First-principles data

V5Sn in Cmmm | r2SCAN | unit-cell parameter a 4.347 Å | lattice constant b 12.48 Å | unit cell dimension c 3.195 Å | density ρ 7.154 g/cm³ | mean NN distance 2.551 Å | smallest interatomic separation 2.507 Å